gaseous AlF3(NCMe)⁻, doublet, anion of: (acetonitrile)trifluoroaluminium
functional: ωB97X-D3(BJ)
net atomic charge of aluminum in the Hirshfeld scheme: 0.55 e
charge on each fluorine atom by Hirshfeld partitioning: -0.37 e
Hirshfeld charge on the acetonitrile ligand: -0.43 e
Al Hirshfeld spin population: 0.05
per-atom F Hirshfeld spin population: 0.00
Hirshfeld spin population on the acetonitrile ligand: 0.95

gaseous AlMe(NiPr2), name: (diisopropylamido)(methyl)aluminium
functional: ωB97X-D3(BJ)
net atomic charge of aluminum in the Hirshfeld scheme: 0.35 e
Hirshfeld charge on the CH₃ ligand: -0.18 e
Hirshfeld charge on the diisopropylamido ligand: -0.17 e
Al Hirshfeld spin population: 0.77
Hirshfeld spin population on the methyl ligand: 0.12
Hirshfeld spin population on the diisopropylamido ligand: 0.11

gaseous AlMe2(SiH3)⁻, doublet, anion of: dimethyl(silyl)aluminium
functional: ωB97X-D3(BJ)
net atomic charge of aluminum in the Hirshfeld scheme: 0.06 e
Hirshfeld partial charge on each Me ligand: -0.33 e
Hirshfeld (stockholder) charge q on the silyl ligand: -0.39 e
Al Hirshfeld spin population: 0.71
Hirshfeld spin population on each methyl ligand: 0.07
Hirshfeld spin population on the SiH₃ ligand: 0.14

gaseous AlCpH2, name: (cyclopentadienyl)dihydridoaluminium
functional: ωB97X-D3(BJ)
net atomic charge of aluminum in the Hirshfeld scheme: 0.40 e
total Hirshfeld charge of the cyclopentadienyl group: -0.02 e
partial charge (Hirshfeld) per terminal H on the central Al: -0.18 e

gaseous AlClBr, name: bromochloroaluminium
functional: ωB97X-D3(BJ)
net atomic charge of aluminum in the Hirshfeld scheme: 0.39 e
net atomic charge of chlorine in the Hirshfeld scheme: -0.21 e
net atomic charge of bromine in the Hirshfeld scheme: -0.18 e
Al Hirshfeld spin population: 0.77
Cl Hirshfeld spin population: 0.10
Br Hirshfeld spin population: 0.13

gaseous AlMe(PH3), name: methyl(phosphine)aluminium
functional: ωB97X-D3(BJ)
net atomic charge of aluminum in the Hirshfeld scheme: 0.12 e
Hirshfeld charge on the CH₃ ligand: -0.26 e
phosphine Hirshfeld charge: 0.14 e

gaseous AlMe2(SiCl3), name: dimethyl(trichlorosilyl)aluminium
functional: ωB97X-D3(BJ)
net atomic charge of aluminum in the Hirshfeld scheme: 0.52 e
Hirshfeld partial charge on each Me ligand: -0.16 e
Hirshfeld charge on the trichlorosilyl ligand: -0.20 e

gaseous AlMe2(StBu)⁺, doublet, cation of: (tert-butanethiolato)dimethylaluminium
functional: ωB97X-D3(BJ)
net atomic charge of aluminum in the Hirshfeld scheme: 0.59 e
Hirshfeld partial charge on each Me ligand: -0.09 e
Hirshfeld charge on the tert-butanethiolato ligand: 0.59 e
Al Hirshfeld spin population: 0.03
Hirshfeld spin population on each methyl ligand: 0.02
Hirshfeld spin population on the tert-butanethiolato ligand: 0.93